{"compound": "amorphous In-Ga-O with In:Ga = 2:1", "system": "O atom (bonded to 4 In; 2.94 Å from the defect) at interstitial H (charge +1; as a hydroxyl; nearest metals In at 2.3 Å, In at 2.6 Å, In at 2.7 Å, In at 2.7 Å and Ga at 3.0 Å)", "method": "r2SCAN meta-GGA", "remark": "such values missed their lab check; a learned potential made the glass; the sign means little, as η is near 1", "NQCC C_Q for ¹⁷O [MHz]": -1.70, "EFG asymmetry parameter η": 0.98}
{"compound": "amorphous In-Zn oxide (In:Zn = 2:1)", "system": "O atom (bonded to 3 In and 1 Zn; 3.83 Å from the defect) at an O vacancy holding one H (charge -1; as H on metal; the missing O was bonded to 3 In and 1 Zn; nearest metals In at 1.9 Å, In at 2.1 Å, In at 2.6 Å, Zn at 2.7 Å and In at 2.9 Å)", "method": "LAK on r2SCAN geometries", "remark": "such values missed their lab check; a learned potential made the glass; it may ionize in a larger cell; metals trap two of the electrons, and in HSE06 such forms are almost never as stable as charge +1", "NQCC C_Q for ¹⁷O [MHz]": 2.18}
{"compound": "a-InGaZnO (In:Ga:Zn = 2:3:1)", "system": "O atom (bonded to 1 In, 1 Ga and 1 Zn; 2.67 Å from the defect) at an O vacancy holding one H (charge +1; as H on metal; the missing O was bonded to 1 In, 2 Ga and 1 Zn; nearest metals Ga at 1.8 Å, Zn at 2.2 Å, In at 2.4 Å, Ga at 3.1 Å and Zn at 3.5 Å)", "method": "r2SCAN meta-GGA", "remark": "such values missed their lab check; a learned potential made the glass; includes a lasting rearrangement of the glass", "NQCC C_Q for ¹⁷O [MHz]": 5.34, "EFG asymmetry parameter η": 0.62}
{"compound": "amorphous In-Zn-O with In:Zn = 1:2", "system": "O atom (bonded to 1 In and 3 Zn; 3.69 Å from the defect) at interstitial H (charge +1; as a hydroxyl; nearest metals Zn at 2.2 Å, Zn at 2.5 Å, In at 2.6 Å, In at 2.6 Å and In at 2.8 Å)", "method": "r2SCAN meta-GGA", "remark": "such values missed their lab check; a learned potential made the glass", "NQCC C_Q for ¹⁷O [MHz]": 2.15, "EFG asymmetry parameter η": 0.73}
{"compound": "a-InGaZnO (In:Ga:Zn = 5:1:3)", "system": "O atom (bonded to 3 In; 2.87 Å from the defect) at interstitial H (charge -1; as H on metal; nearest metals In at 1.8 Å, In at 1.9 Å, Zn at 2.7 Å, Zn at 3.4 Å and In at 3.4 Å)", "method": "HSE06 on r2SCAN geometries", "remark": "such values missed their lab check; a learned potential made the glass; usually not the lowest form at this charge; includes a lasting rearrangement of the glass", "NQCC C_Q for ¹⁷O [MHz]": 4.18}
{"compound": "amorphous In-Ga oxide (In:Ga = 1:1)", "system": "O atom (bonded to 1 In and 2 Ga at 1.85 to 2.25 Å), defect-free, quenched sample 6", "method": "r2SCAN meta-GGA", "remark": "such values missed their lab check; a learned potential made the glass", "NQCC C_Q for ¹⁷O [MHz]": 5.08, "EFG asymmetry parameter η": 0.31}
{"compound": "a-InGaZnO (In:Ga:Zn = 1:2:1)", "system": "O atom (bonded to 1 In and 2 Ga; 3.58 Å from the defect) at interstitial H (charge +1; as a hydroxyl; nearest metals Ga at 2.4 Å, Ga at 2.5 Å, In at 2.6 Å, Ga at 2.7 Å and In at 3.0 Å)", "method": "r2SCAN meta-GGA", "remark": "such values missed their lab check; a learned potential made the glass", "NQCC C_Q for ¹⁷O [MHz]": 5.63, "EFG asymmetry parameter η": 0.32}
{"compound": "amorphous In-Ga-O with In:Ga = 3:1", "system": "O atom (bonded to 4 In at 2.14 to 2.25 Å), no defects, quench #5", "method": "HSE06 on r2SCAN geometries", "remark": "such values missed their lab check; a learned potential made the glass", "NQCC C_Q for ¹⁷O [MHz]": -1.57}
{"compound": "amorphous Ga-Zn oxide (Ga:Zn = 2:1)", "system": "O atom (bonded to 1 Ga and 2 Zn; 2.58 Å from the defect) at interstitial H (charge -1; as H on metal; nearest metals Ga at 1.6 Å, Ga at 2.7 Å, Zn at 3.0 Å, Zn at 3.0 Å and Ga at 3.1 Å)", "method": "LAK on r2SCAN geometries", "remark": "such values missed their lab check; a learned potential made the glass; usually not the lowest form at this charge", "NQCC C_Q for ¹⁷O [MHz]": 4.62}
{"compound": "amorphous In-Ga-O with In:Ga = 1:2", "system": "O atom (bonded to 1 In and 2 Ga at 1.91 to 2.15 Å), no defects, quench #5", "method": "r2SCAN meta-GGA", "remark": "such values missed their lab check; a learned potential made the glass", "NQCC C_Q for ¹⁷O [MHz]": 3.38, "EFG asymmetry parameter η": 0.84}
{"compound": "a-InGaZnO (In:Ga:Zn = 3:1:1)", "system": "O atom (bonded to 1 In, 1 Ga and 2 Zn; 2.98 Å from the defect) at an O vacancy with one H 3.6 Å away (charge -1; as H on metal; the missing O was bonded to 3 In; the metals nearest to the vacant site are Ga at 1.7 Å, In at 1.7 Å, In at 2.3 Å, In at 3.1 Å and In at 3.1 Å)", "method": "HSE06 on r2SCAN geometries", "remark": "such values missed their lab check; a learned potential made the glass; it may ionize in a larger cell; metals trap two of the electrons, and in HSE06 such forms are almost never as stable as charge +1", "NQCC C_Q for ¹⁷O [MHz]": -2.44}
{"compound": "amorphous Ga-Zn-O with Ga:Zn = 1:2", "system": "O atom (bonded to 1 Ga and 2 Zn; 3.47 Å from the defect) at an O vacancy (charge +2; the missing O was bonded to 1 Ga and 3 Zn; nearest metals Zn at 2.5 Å, Zn at 2.7 Å, Zn at 2.8 Å, Zn at 2.9 Å and Ga at 3.0 Å)", "method": "LAK on r2SCAN geometries", "remark": "such values missed their lab check; a learned potential made the glass; includes a lasting rearrangement of the glass", "NQCC C_Q for ¹⁷O [MHz]": 4.58}
{"compound": "amorphous In-Ga-O with In:Ga = 1:5", "system": "O atom (bonded to 1 In and 2 Ga at 1.81 to 2.25 Å), no defects, quench #8", "method": "r2SCAN meta-GGA", "remark": "such values missed their lab check; a learned potential made the glass", "NQCC C_Q for ¹⁷O [MHz]": 5.33, "EFG asymmetry parameter η": 0.52}
{"compound": "a-InGaZnO (In:Ga:Zn = 10:1:1)", "system": "O atom (bonded to 2 In and 1 Ga; 2.02 Å from the defect) at interstitial H (charge -1; as a hydroxyl; nearest metals Ga at 2.7 Å, Zn at 2.7 Å, In at 2.8 Å, In at 3.0 Å and In at 3.2 Å)", "method": "LAK on r2SCAN geometries", "remark": "such values missed their lab check; a learned potential made the glass; it may ionize in a larger cell; metals trap two of the electrons, and in HSE06 such forms are almost never as stable as charge +1; includes a lasting rearrangement of the glass", "NQCC C_Q for ¹⁷O [MHz]": 3.63}
{"compound": "In2O3 (amorphous)", "system": "O atom (neighbours In at 2.14 Å (which has 5 O), In at 2.15 Å (6 O), In at 2.21 Å (5 O), In at 2.38 Å (6 O); 2.42 Å from the defect) at an O vacancy (charge 0; the missing O was bonded to 4 In; nearest metals In at 2.0 Å, In at 2.2 Å, In at 2.5 Å, In at 2.5 Å and In at 3.4 Å)", "method": "r2SCAN meta-GGA", "remark": "such values missed their lab check; a learned potential made the glass; it may ionize in a larger cell", "NQCC C_Q for ¹⁷O [MHz]": 2.77, "EFG asymmetry parameter η": 0.34}
{"compound": "amorphous Ga-Zn-O with Ga:Zn = 5:1", "system": "O atom (bonded to 2 Ga and 1 Zn at 1.83 to 1.97 Å) (the lower in coupling of 2 such), no defects, quench #7", "method": "r2SCAN meta-GGA", "remark": "such values missed their lab check; a learned potential made the glass", "NQCC C_Q for ¹⁷O [MHz]": 5.40, "EFG asymmetry parameter η": 0.42}